PuNa5O5 [C2/m] by r2SCAN+U → mean Bader effective charge Q_B of Na 0.85 e, mean Bader effective charge Q_B of Pu 2.51 e, mean Bader effective charge Q_B of O -1.36 e
V3SnS6 [P6_322] by r2SCAN → mean Bader effective charge Q_B of Sn 1.19 e, mean Bader effective charge Q_B of V 1.46 e, mean Bader effective charge Q_B of S -0.93 e
ZnBi2B2O7 [Pba2] by r2SCAN → mean Bader effective charge Q_B of Bi 2.00 e, mean Bader effective charge Q_B of Zn 1.35 e, mean Bader effective charge Q_B of B 2.42 e, mean Bader effective charge Q_B of O -1.46 e
AlSc3Ag3Se8 [R-3m] by r2SCAN → mean Bader effective charge Q_B of Ag 0.47 e, mean Bader effective charge Q_B of Sc 1.79 e, mean Bader effective charge Q_B of Al 2.22 e, mean Bader effective charge Q_B of Se -1.13 e
PuCuSrS3 [Cmcm] by r2SCAN → mean Bader effective charge Q_B of Sr 1.56 e, mean Bader effective charge Q_B of Cu 0.40 e, mean Bader effective charge Q_B of Pu 1.77 e, mean Bader effective charge Q_B of S -1.24 e
InCu2Y5 [I4/mcm] by r2SCAN → mean Bader effective charge Q_B of Y 1.32 e, mean Bader effective charge Q_B of Cu -1.98 e, mean Bader effective charge Q_B of In -2.50 e
ZnAuSc2 [P4/mmm] by r2SCAN → mean Bader effective charge Q_B of Sc 1.55 e, mean Bader effective charge Q_B of Au -1.80 e, mean Bader effective charge Q_B of Zn -1.31 e
RhCa2 [Fm-3m] by r2SCAN → mean Bader effective charge Q_B of Ca 1.21 e, mean Bader effective charge Q_B of Rh -2.42 e
CuTi2Ge2 [C2/m] by r2SCAN → mean Bader effective charge Q_B of Ti 1.30 e, mean Bader effective charge Q_B of Cu -0.53 e, mean Bader effective charge Q_B of Ge -1.03 e
C9H8BrN3O [P-1] by r2SCAN+rVV10 → mean Bader effective charge Q_B of C 0.12 e, mean Bader effective charge Q_B of H 0.08 e, mean Bader effective charge Q_B of O -1.19 e, mean Bader effective charge Q_B of N -0.17 e, mean Bader effective charge Q_B of Br -0.06 e
Y4NiS3 [P2/c] by r2SCAN → mean Bader effective charge Q_B of Y 1.72 e, mean Bader effective charge Q_B of Ni -2.10 e, mean Bader effective charge Q_B of S -1.60 e
BaSm2Ti3O10 [Cmcm] by r2SCAN → mean Bader effective charge Q_B of Ba 1.63 e, mean Bader effective charge Q_B of Sm 2.23 e, mean Bader effective charge Q_B of Ti 2.32 e, mean Bader effective charge Q_B of O -1.30 e
V2WOs [Fm-3m] by r2SCAN → mean Bader effective charge Q_B of V 1.03 e, mean Bader effective charge Q_B of W -0.34 e, mean Bader effective charge Q_B of Os -1.72 e
In2GaSe4 [I-42m] by r2SCAN+rVV10 → mean Bader effective charge Q_B of In 1.00 e, mean Bader effective charge Q_B of Ga 1.07 e, mean Bader effective charge Q_B of Se -0.77 e
InGeO3 [C2/c] by r2SCAN → mean Bader effective charge Q_B of In 1.46 e, mean Bader effective charge Q_B of Ge 2.48 e, mean Bader effective charge Q_B of O -1.32 e
N3H [Cc] by r2SCAN+rVV10 → mean Bader effective charge Q_B of N -0.17 e, mean Bader effective charge Q_B of H 0.51 e